Calculated properties

Compound, Functional, Remark, Result
amorphous Si26Ge24Te26Se24, r2SCAN+rVV10, a learned potential made the glass; this method failed its lab check; its conductivities tend to be low, Allen-Feldman thermal conductivity (600 K) 0.155 W/(m K)
amorphous HfTaOx (Hf:Ta = 61:39), r2SCAN+rVV10, a learned potential made the glass, harmonic heat capacity (100 K) 0.119 J/(g K); harmonic heat capacity (150 K) 0.175 J/(g K); harmonic heat capacity (200 K) 0.219 J/(g K); harmonic heat capacity (250 K) 0.252 J/(g K); harmonic heat capacity (300 K) 0.277 J/(g K); harmonic heat capacity (400 K) 0.310 J/(g K)